compound, space group, theory, cell volume per atom [Å³/atom]
ZrTi2Ni, Cmcm, r2SCAN, 17
CaRuB, P4/nmm, vdW-DF3-opt2, 21